Computed values

| Formula | Space group | Case | Method | Remark | Result |
|---|---|---|---|---|---|
| HfSnO₄ | #65 | (100) facet, O termination above HfSnO₂ | r²SCAN | - | energy of occupied surface states above the valence band maximum 0.16 eV; depth of empty surface states below the conduction band minimum 0.89 eV; direction-averaged surface stress (tensile positive) 1.2 N/m |
| Sr(NO₂)₂·H₂O | #4 | (100) facet, 2 O (out of O₂H) termination above 2 N (out of N₂O), O (out of N₂O), N, H (out of O₂H) and 2 O | r²SCAN | - | energy of occupied surface states above the valence band maximum 0.88 eV; direction-averaged surface stress (tensile positive) 0.0 N/m |
| BiCoSeO₆ | #163 | (101̄2) facet, 3 O termination above O | r2SCAN+U | - | energy of occupied surface states above the valence band maximum 0.57 eV; direction-averaged surface stress (tensile positive) 0.6 N/m |
| Sr4Te3S | P2/c | (010) surface, ending in Sr2TeS over 2 Sr | r2SCAN+rVV10 | - | energy of occupied surface states above the valence band maximum 0.13 eV; direction-averaged surface stress (tensile positive) 0.5 N/m |
| AgGeTaO₅ | #15 | (001) facet, half a layer of AgGeO termination above O | r²SCAN | - | energy of occupied surface states above the valence band maximum 0.25 eV; direction-averaged surface stress (tensile positive) 0.0 N/m |
| Rh2O3(II)-type Al₂O₃ | - | (101) facet, O termination above Al | r²SCAN | - | energy of occupied surface states above the valence band maximum 0.51 eV; depth of empty surface states below the conduction band minimum 0.71 eV; direction-averaged surface stress (tensile positive) -3.2 N/m |
| Nd₇S₆Cl₉ | #13 | (311) facet, Cl termination above Cl, Cl and S₂Cl₂ | r2SCAN+rVV10 | 4f levels left out | energy of occupied surface states above the valence band maximum 0.13 eV; direction-averaged surface stress (tensile positive) 1.3 N/m |
| Mg(ClO₄)₂ | #14 | (011) facet, O termination above half a layer of O, Cl and 2 O | r²SCAN | - | energy of occupied surface states above the valence band maximum 1.18 eV; direction-averaged surface stress (tensile positive) 0.2 N/m |
| Lu₂Ge₂O₇ | #92 | (101) facet, O termination above O | r²SCAN | - | energy of occupied surface states above the valence band maximum 1.03 eV; direction-averaged surface stress (tensile positive) 0.0 N/m |
| Ba₃Cu₂O₅ | #71 | (112) facet, half a layer of BaO termination above Cu | r²SCAN | - | energy of occupied surface states above the valence band maximum 0.28 eV; depth of empty surface states below the conduction band minimum 0.17 eV; direction-averaged surface stress (tensile positive) 0.2 N/m |
| Sc2(SO4)3 | R-3c | (10-14) surface, ending in ScO2 over O | r²SCAN | - | energy of occupied surface states above the valence band maximum 0.14 eV; depth of empty surface states below the conduction band minimum 0.38 eV; direction-averaged surface stress (tensile positive) 0.2 N/m |
| Na₃HoCl₆ | #14 | (001) facet, NaCl termination above Cl | r2SCAN+rVV10 | 4f levels left out | energy of occupied surface states above the valence band maximum 0.11 eV; direction-averaged surface stress (tensile positive) -0.1 N/m |
| Ba₂CaTe₃ | #164 | (101̄0) facet, Te (out of BaTe) termination above Ba (out of BaTe) and CaTe | r2SCAN+rVV10 | - | energy of occupied surface states above the valence band maximum 0.99 eV; direction-averaged surface stress (tensile positive) -0.4 N/m |
| CrTiTaO₆ | #102 | (100) facet, 3 O termination above CrTiTa | r2SCAN+U | - | energy of occupied surface states above the valence band maximum 0.41 eV; direction-averaged surface stress (tensile positive) 0.4 N/m |
| distorted perovskite SrHfS₃ | - | (001) facet, 2 S termination above S | r²SCAN | - | energy of occupied surface states above the valence band maximum 0.10 eV; direction-averaged surface stress (tensile positive) 0.5 N/m |
| marcasite FeS₂ | - | (101) facet, S termination above Fe | r²SCAN | - | energy of occupied surface states above the valence band maximum 0.15 eV; depth of empty surface states below the conduction band minimum 0.39 eV; direction-averaged surface stress (tensile positive) 0.3 N/m |